{"formula": "vapor-phase ligand metathesis of SnCl2 with SiH(CH3)3 giving SnHCl and SiCl(CH3)3", "xc": "transition-state theory with Eckart tunneling on CCSD(T)//ωB97X-D3(BJ)", "remark": "not checked against measurements; its basis overbinds saddles with such heavy atoms, so the barrier is probably too low", "log10 of the rate constant in cm³ molecule⁻¹ s⁻¹ (100 °C, high-pressure limit)": -24.2, "log10 of the rate constant in cm³ molecule⁻¹ s⁻¹ (200 °C, high-pressure limit)": -22.2, "log10 of the rate constant in cm³ molecule⁻¹ s⁻¹ (300 °C, high-pressure limit)": -20.9, "log10 of the rate constant in cm³ molecule⁻¹ s⁻¹ (400 °C, high-pressure limit)": -20.0}
{"formula": "the gas-phase abstraction Rh(EtCp)(chd) + OH → Rh(cyclo[CH2CHCHCHCHCH])(EtCp) + H2O", "case": "chd: 1,3-cyclohexadiene", "xc": "transition-state theory with Eckart tunneling on PW6B95-D3(BJ)//ωB97X-D3(BJ)", "remark": "not checked against measurements; in ωB97M-V at 300 °C it's limited by collisions, so only an upper bound; part of the path wasn't followed, so the barrier may be higher; overstated, as the saddle lies below the reactants", "log10 of the rate constant in cm³ molecule⁻¹ s⁻¹ (100 °C, high-pressure limit)": -9.3, "log10 of the rate constant in cm³ molecule⁻¹ s⁻¹ (200 °C, high-pressure limit)": -9.2, "log10 of the rate constant in cm³ molecule⁻¹ s⁻¹ (300 °C, high-pressure limit)": -9.2, "log10 of the rate constant in cm³ molecule⁻¹ s⁻¹ (400 °C, high-pressure limit)": -9.2}
{"formula": "vapor-phase ligand metathesis of Ir(CH3)3F3 with Al(CH3)3 giving Ir(CH3)4F2 and Al(CH3)2F", "xc": "transition-state theory with Eckart tunneling on PW6B95-D3(BJ)//ωB97X-D3(BJ)", "remark": "not checked against measurements; part of the path wasn't followed, so the barrier may be higher; overstated, as the saddle lies below the reactants; the pair may be trapped as a complex; strong spin-orbit coupling is left out", "log10 of the rate constant in cm³ molecule⁻¹ s⁻¹ (100 °C, high-pressure limit)": -9.5, "log10 of the rate constant in cm³ molecule⁻¹ s⁻¹ (200 °C, high-pressure limit)": -9.5, "log10 of the rate constant in cm³ molecule⁻¹ s⁻¹ (300 °C, high-pressure limit)": -9.9, "log10 of the rate constant in cm³ molecule⁻¹ s⁻¹ (400 °C, high-pressure limit)": -10.5}
{"formula": "homogeneous gas-phase protolytic reaction between Rh(CH2CHCH2)(CO)2 and PH3 producing Rh(PH2)(CO)2 and CH3CHCH2", "xc": "transition-state theory with Eckart tunneling on PBE0-D3(BJ)//ωB97X-D3(BJ)", "remark": "the same calculation in ωB97M-V missed its lab check on rates", "log10 of the rate constant in cm³ molecule⁻¹ s⁻¹ (100 °C, high-pressure limit)": -24.6, "log10 of the rate constant in cm³ molecule⁻¹ s⁻¹ (200 °C, high-pressure limit)": -22.3, "log10 of the rate constant in cm³ molecule⁻¹ s⁻¹ (300 °C, high-pressure limit)": -20.7, "log10 of the rate constant in cm³ molecule⁻¹ s⁻¹ (400 °C, high-pressure limit)": -19.6}
{"formula": "vapor-phase ligand metathesis of Pt(CH2CHCH2)2 with Si2H6 giving PtH(CH2CHCH2) and CH2CHCH2SiH2SiH3", "xc": "transition-state theory with Eckart tunneling on PBE0-D3(BJ)//ωB97X-D3(BJ)", "remark": "not checked against measurements; a lower saddle may exist", "log10 of the rate constant in cm³ molecule⁻¹ s⁻¹ (100 °C, high-pressure limit)": -22.1, "log10 of the rate constant in cm³ molecule⁻¹ s⁻¹ (200 °C, high-pressure limit)": -19.8, "log10 of the rate constant in cm³ molecule⁻¹ s⁻¹ (300 °C, high-pressure limit)": -18.7, "log10 of the rate constant in cm³ molecule⁻¹ s⁻¹ (400 °C, high-pressure limit)": -18.0}
{"formula": "gas-phase abstraction NbH3Cp2 + CH3 → NbH2Cp2 + CH4", "xc": "transition-state theory with Eckart tunneling on PW6B95-D3(BJ)//ωB97X-D3(BJ)", "remark": "not checked against measurements", "log10 of the rate constant in cm³ molecule⁻¹ s⁻¹ (100 °C, high-pressure limit)": -12.9, "log10 of the rate constant in cm³ molecule⁻¹ s⁻¹ (200 °C, high-pressure limit)": -12.9, "log10 of the rate constant in cm³ molecule⁻¹ s⁻¹ (300 °C, high-pressure limit)": -12.8, "log10 of the rate constant in cm³ molecule⁻¹ s⁻¹ (400 °C, high-pressure limit)": -12.7}
{"formula": "gas-phase ligand exchange Ir(acac)(cod) + Al(CH3)2Cl → Ir(cod)Cl + Al(acac)(CH3)2", "case": "acac: acetylacetonate, cod: 1,5-cyclooctadiene", "xc": "transition-state theory with Eckart tunneling on r2SCAN-D4//ωB97X-D3(BJ)", "remark": "not checked against measurements; in ωB97M-V at 300 °C it's limited by collisions, so only an upper bound; one step's saddle wasn't found in DFT; overstated, as the saddle lies below the reactants; the pair may be trapped as a complex", "log10 of the rate constant in cm³ molecule⁻¹ s⁻¹ (100 °C, high-pressure limit)": -9.6, "log10 of the rate constant in cm³ molecule⁻¹ s⁻¹ (200 °C, high-pressure limit)": -9.6, "log10 of the rate constant in cm³ molecule⁻¹ s⁻¹ (300 °C, high-pressure limit)": -9.8, "log10 of the rate constant in cm³ molecule⁻¹ s⁻¹ (400 °C, high-pressure limit)": -10.5}
{"formula": "homogeneous gas-phase protolytic reaction between Ta(CH3)2Cl2I and HI producing Ta(CH3)Cl2I2 and CH4", "xc": "transition-state theory with Eckart tunneling on PW6B95-D3(BJ)//ωB97X-D3(BJ)", "remark": "the same calculation in ωB97M-V missed its lab check on rates", "log10 of the rate constant in cm³ molecule⁻¹ s⁻¹ (100 °C, high-pressure limit)": -19.0, "log10 of the rate constant in cm³ molecule⁻¹ s⁻¹ (200 °C, high-pressure limit)": -18.0, "log10 of the rate constant in cm³ molecule⁻¹ s⁻¹ (300 °C, high-pressure limit)": -17.3, "log10 of the rate constant in cm³ molecule⁻¹ s⁻¹ (400 °C, high-pressure limit)": -16.8}
{"formula": "vapor-phase ligand metathesis of BCl2CH3 with Al(CH3)3 giving BCl(CH3)2 and Al(CH3)2Cl", "xc": "transition-state theory with Eckart tunneling on PW6B95-D3(BJ)//ωB97X-D3(BJ)", "remark": "not checked against measurements; overstated, as the saddle lies below the reactants", "log10 of the rate constant in cm³ molecule⁻¹ s⁻¹ (100 °C, high-pressure limit)": -14.5, "log10 of the rate constant in cm³ molecule⁻¹ s⁻¹ (200 °C, high-pressure limit)": -14.5, "log10 of the rate constant in cm³ molecule⁻¹ s⁻¹ (300 °C, high-pressure limit)": -14.5, "log10 of the rate constant in cm³ molecule⁻¹ s⁻¹ (400 °C, high-pressure limit)": -14.5}
{"formula": "homogeneous gas-phase protolytic reaction between VOCl3 and CH3OH producing VO(CH3O)Cl2 and HCl", "xc": "transition-state theory with Eckart tunneling on ωB97M-V//ωB97X-D3(BJ)", "remark": "this method missed its lab check on rates", "log10 of the rate constant in cm³ molecule⁻¹ s⁻¹ (100 °C, high-pressure limit)": -19.5, "log10 of the rate constant in cm³ molecule⁻¹ s⁻¹ (200 °C, high-pressure limit)": -18.4, "log10 of the rate constant in cm³ molecule⁻¹ s⁻¹ (300 °C, high-pressure limit)": -17.6, "log10 of the rate constant in cm³ molecule⁻¹ s⁻¹ (400 °C, high-pressure limit)": -17.0}
{"formula": "the gas-phase protolysis PtF6 + HN(CH3)2 → Pt(N(CH3)2)F5 + HF", "xc": "transition-state theory with Eckart tunneling on ωB97M-V//ωB97X-D3(BJ)", "remark": "this method missed its lab check on rates; in ωB97M-V at 300 °C it's limited by collisions, so only an upper bound; needs a change of spin, so may be far slower; overstated, as the saddle lies below the reactants; strong spin-orbit coupling is left out", "log10 of the rate constant in cm³ molecule⁻¹ s⁻¹ (100 °C, triplet path, high-pressure limit)": -9.5, "log10 of the rate constant in cm³ molecule⁻¹ s⁻¹ (200 °C, triplet path, high-pressure limit)": -9.4, "log10 of the rate constant in cm³ molecule⁻¹ s⁻¹ (300 °C, triplet path, high-pressure limit)": -9.4, "log10 of the rate constant in cm³ molecule⁻¹ s⁻¹ (400 °C, triplet path, high-pressure limit)": -9.3}
{"formula": "the gas-phase oxidative addition Rh(Me-amd)(CO)2 + HF → RhH(Me-amd)F(CO)2", "case": "Me-amd: N,N'-dimethylacetamidinate", "xc": "transition-state theory with Eckart tunneling on PBE0-D3(BJ)//ωB97X-D3(BJ)", "remark": "the same calculation in ωB97M-V missed its lab check on rates; may be far slower at low pressure", "log10 of the rate constant in cm³ molecule⁻¹ s⁻¹ (100 °C, high-pressure limit)": -36.1, "log10 of the rate constant in cm³ molecule⁻¹ s⁻¹ (200 °C, high-pressure limit)": -31.3, "log10 of the rate constant in cm³ molecule⁻¹ s⁻¹ (300 °C, high-pressure limit)": -28.0, "log10 of the rate constant in cm³ molecule⁻¹ s⁻¹ (400 °C, high-pressure limit)": -25.8}
{"formula": "the gas-phase ligand exchange Mo((CH3)3CN)2(N(CH3)2)2 + AlH3 → MoH((CH3)3CN)2(N(CH3)2) + AlH2(N(CH3)2)", "xc": "transition-state theory with Eckart tunneling on ωB97M-V//ωB97X-D3(BJ) (ωB97X-V for some structures)", "remark": "not checked against measurements; in ωB97M-V at 300 °C it's limited by collisions, so only an upper bound; overstated, as the saddle lies below the reactants; the pair may be trapped as a complex", "log10 of the rate constant in cm³ molecule⁻¹ s⁻¹ (100 °C, high-pressure limit)": -9.4, "log10 of the rate constant in cm³ molecule⁻¹ s⁻¹ (200 °C, high-pressure limit)": -9.3, "log10 of the rate constant in cm³ molecule⁻¹ s⁻¹ (300 °C, high-pressure limit)": -9.3, "log10 of the rate constant in cm³ molecule⁻¹ s⁻¹ (400 °C, high-pressure limit)": -9.3}
{"formula": "gas-phase silylation reaction HfI4 + Si2Cl6 → Hf(SiCl3)I3 + SiCl3I", "xc": "transition-state theory with Eckart tunneling on r2SCAN-D4//ωB97X-D3(BJ)", "remark": "not checked against measurements", "log10 of the rate constant in cm³ molecule⁻¹ s⁻¹ (100 °C, high-pressure limit)": -45.0, "log10 of the rate constant in cm³ molecule⁻¹ s⁻¹ (200 °C, high-pressure limit)": -38.8, "log10 of the rate constant in cm³ molecule⁻¹ s⁻¹ (300 °C, high-pressure limit)": -34.8, "log10 of the rate constant in cm³ molecule⁻¹ s⁻¹ (400 °C, high-pressure limit)": -31.9}
{"formula": "gas-phase silylation Co(tmeda)Cl2 + SiHCl3 → Co(SiCl3)(tmeda)Cl + HCl", "case": "tmeda: tetramethylethylenediamine", "xc": "transition-state theory with Eckart tunneling on ωB97M-V//ωB97X-D3(BJ)", "remark": "not checked against measurements", "log10 of the rate constant in cm³ molecule⁻¹ s⁻¹ (100 °C, high-pressure limit)": -37.0, "log10 of the rate constant in cm³ molecule⁻¹ s⁻¹ (200 °C, high-pressure limit)": -32.4, "log10 of the rate constant in cm³ molecule⁻¹ s⁻¹ (300 °C, high-pressure limit)": -29.4, "log10 of the rate constant in cm³ molecule⁻¹ s⁻¹ (400 °C, high-pressure limit)": -27.3}
{"formula": "vapor-phase ligand metathesis of GeH2Cl2 with AlH3 giving GeH3Cl and AlH2Cl", "xc": "transition-state theory with Eckart tunneling on CCSD(T)//ωB97X-D3(BJ)", "remark": "not checked against measurements; overstated, as the saddle lies below the reactants; its basis overbinds saddles with such heavy atoms, so the barrier is probably too low", "log10 of the rate constant in cm³ molecule⁻¹ s⁻¹ (100 °C, high-pressure limit)": -12.8, "log10 of the rate constant in cm³ molecule⁻¹ s⁻¹ (200 °C, high-pressure limit)": -12.9, "log10 of the rate constant in cm³ molecule⁻¹ s⁻¹ (300 °C, high-pressure limit)": -12.9, "log10 of the rate constant in cm³ molecule⁻¹ s⁻¹ (400 °C, high-pressure limit)": -12.9}
{"formula": "the gas-phase ligand exchange MoOCl4 + Ga(CH3)3 → MoO(CH3)Cl3 + Ga(CH3)2Cl", "xc": "transition-state theory with Eckart tunneling on PW6B95-D3(BJ)//ωB97X-D3(BJ)", "remark": "not checked against measurements; overstated, as the saddle lies below the reactants", "log10 of the rate constant in cm³ molecule⁻¹ s⁻¹ (100 °C, high-pressure limit)": -15.0, "log10 of the rate constant in cm³ molecule⁻¹ s⁻¹ (200 °C, high-pressure limit)": -15.1, "log10 of the rate constant in cm³ molecule⁻¹ s⁻¹ (300 °C, high-pressure limit)": -15.1, "log10 of the rate constant in cm³ molecule⁻¹ s⁻¹ (400 °C, high-pressure limit)": -15.1}
{"formula": "V(N(CH3)2)3(SiH3) + HN(CH3)2 product channel of the gas-phase V(N(CH3)2)4 + SiH4 reaction", "xc": "transition-state theory with Eckart tunneling on ωB97M-V//ωB97X-D3(BJ)", "remark": "not checked against measurements", "log10 of the rate constant in cm³ molecule⁻¹ s⁻¹ (100 °C, high-pressure limit)": -31.3, "log10 of the rate constant in cm³ molecule⁻¹ s⁻¹ (200 °C, high-pressure limit)": -27.2, "log10 of the rate constant in cm³ molecule⁻¹ s⁻¹ (300 °C, high-pressure limit)": -24.5, "log10 of the rate constant in cm³ molecule⁻¹ s⁻¹ (400 °C, high-pressure limit)": -22.5}
{"formula": "the gas-phase abstraction Al(CH3CH(CH3)O)(CH3)2 + O → Al(CH3CH(CH2)O)(CH3)2 + OH", "xc": "transition-state theory with Eckart tunneling on PBE0-D3(BJ)//ωB97X-D3(BJ)", "remark": "in ωB97M-V at 300 °C it's limited by collisions, so only an upper bound; overstated, as the saddle lies below the reactants; the pair may be trapped as a complex", "log10 of the rate constant in cm³ molecule⁻¹ s⁻¹ (100 °C, high-pressure limit)": -9.2, "log10 of the rate constant in cm³ molecule⁻¹ s⁻¹ (200 °C, high-pressure limit)": -9.2, "log10 of the rate constant in cm³ molecule⁻¹ s⁻¹ (300 °C, high-pressure limit)": -9.1, "log10 of the rate constant in cm³ molecule⁻¹ s⁻¹ (400 °C, high-pressure limit)": -9.1}
{"formula": "gas-phase ligand exchange Ru(CH3)Cp(CO)2 + GeH4 → RuHCp(CO)2 + GeH3CH3", "xc": "transition-state theory with Eckart tunneling on ωB97M-V//ωB97X-D3(BJ)", "remark": "not checked against measurements; part of the path wasn't followed, so the barrier may be higher; a far lower saddle may exist", "log10 of the rate constant in cm³ molecule⁻¹ s⁻¹ (100 °C, high-pressure limit)": -41.3, "log10 of the rate constant in cm³ molecule⁻¹ s⁻¹ (200 °C, high-pressure limit)": -35.5, "log10 of the rate constant in cm³ molecule⁻¹ s⁻¹ (300 °C, high-pressure limit)": -31.7, "log10 of the rate constant in cm³ molecule⁻¹ s⁻¹ (400 °C, high-pressure limit)": -28.9}
{"formula": "addition reaction MoOCl3 + Si2H6 → Mo(SiH3O)(SiH3)Cl3 in the gas phase", "xc": "transition-state theory with Eckart tunneling on PW6B95-D3(BJ)//ωB97X-D3(BJ) (ωB97X-V for some structures)", "remark": "not checked against measurements; may be far slower at low pressure", "log10 of the rate constant in cm³ molecule⁻¹ s⁻¹ (100 °C, high-pressure limit)": -25.0, "log10 of the rate constant in cm³ molecule⁻¹ s⁻¹ (200 °C, high-pressure limit)": -23.0, "log10 of the rate constant in cm³ molecule⁻¹ s⁻¹ (300 °C, high-pressure limit)": -21.6, "log10 of the rate constant in cm³ molecule⁻¹ s⁻¹ (400 °C, high-pressure limit)": -20.6}
{"formula": "vapor-phase ligand metathesis of MoO2I2 with SiCl4 giving MoO2ClI and SiCl3I", "xc": "transition-state theory with Eckart tunneling on CCSD(T)//ωB97X-D3(BJ)", "remark": "not checked against measurements; its basis overbinds saddles with such heavy atoms, so the barrier is probably too low", "log10 of the rate constant in cm³ molecule⁻¹ s⁻¹ (100 °C, high-pressure limit)": -33.6, "log10 of the rate constant in cm³ molecule⁻¹ s⁻¹ (200 °C, high-pressure limit)": -29.7, "log10 of the rate constant in cm³ molecule⁻¹ s⁻¹ (300 °C, high-pressure limit)": -27.2, "log10 of the rate constant in cm³ molecule⁻¹ s⁻¹ (400 °C, high-pressure limit)": -25.3}
{"formula": "homogeneous gas-phase protolytic reaction between MoHCl4 and H2 producing MoH2Cl3 and HCl", "xc": "transition-state theory with Eckart tunneling on PW6B95-D3(BJ)//ωB97X-D3(BJ)", "remark": "the same calculation in ωB97M-V missed its lab check on rates; a lower saddle may exist", "log10 of the rate constant in cm³ molecule⁻¹ s⁻¹ (100 °C, high-pressure limit)": -26.0, "log10 of the rate constant in cm³ molecule⁻¹ s⁻¹ (200 °C, high-pressure limit)": -23.0, "log10 of the rate constant in cm³ molecule⁻¹ s⁻¹ (300 °C, high-pressure limit)": -21.1, "log10 of the rate constant in cm³ molecule⁻¹ s⁻¹ (400 °C, high-pressure limit)": -19.7}
{"formula": "homogeneous gas-phase protolytic reaction between MoI4 and H2O2 producing Mo(OOH)I3 and HI", "xc": "transition-state theory with Eckart tunneling on PW6B95-D3(BJ)//ωB97X-D3(BJ)", "remark": "the same calculation in ωB97M-V missed its lab check on rates", "log10 of the rate constant in cm³ molecule⁻¹ s⁻¹ (100 °C, high-pressure limit)": -18.9, "log10 of the rate constant in cm³ molecule⁻¹ s⁻¹ (200 °C, high-pressure limit)": -17.9, "log10 of the rate constant in cm³ molecule⁻¹ s⁻¹ (300 °C, high-pressure limit)": -17.2, "log10 of the rate constant in cm³ molecule⁻¹ s⁻¹ (400 °C, high-pressure limit)": -16.6}